Calculated properties

An O atom (bonded to 1 In, 1 Ga and 1 Zn; 3.95 Å from the defect) at an O vacancy holding one H (charge -1; as H on metal; the missing O was bonded to 3 In and 1 Ga; nearest metals Zn at 1.4 Å, In at 1.8 Å, In at 2.3 Å, Ga at 3.0 Å and Ga at 3.5 Å) in low-density non-crystalline InGaZnO₄ (mass density 5.53 g/cm³) was studied in r²SCAN (remark: not checked against measurements; a learned potential made the glass; metals trap two of the electrons, and in HSE06 such forms are almost never as stable as charge +1; includes a lasting rearrangement of the glass; without the cell's charged background, about 0.2 eV higher per unit of positive charge; with the core hole its sign may differ), where its O 1s binding energy shift without final-state effects, relative to the O average in the defect-free film equals 0.20 eV and its initial-state O 1s core-level binding energy shift relative to the same atom in the defect-free structure equals 0.32 eV.